Simulation summary

According to B2GP-PLYP-D3(BJ)//ωB97X-D3(BJ), the reaction SiF2(NH3)(g) + e⁻ → SiF2⁺(g) + NH3(g) + 2e⁻ (remark: not checked against measurements) has an Eth (thermochemical, 0 K) of 11.27 eV.

At the DD-PBE0 on HSE06 geometries level, C on N's site next to a vacancy of N in beta-Si3N4 (P63/m) (charge -1, spin 1/2, on the N site with 3 Si at a mean 1.73 Å and the N site with 3 Si at a mean 1.74 Å, about Cs symmetry, nucleus: N with 3 Si at 1.72 to 1.77 Å, 4.22 Å from the atom with the most spin, mean of 2 alike) shows a ¹⁴N Fermi contact hyperfine constant of 8.56 MHz, a ¹⁴N anisotropic hyperfine constant b (A∥ = a + 2b) of 1.22 MHz, a quadrupolar coupling constant CQ for nitrogen-14 of -2.37 MHz and a N↑ − N↓ in the atom's Voronoi cell of 0.025 electrons.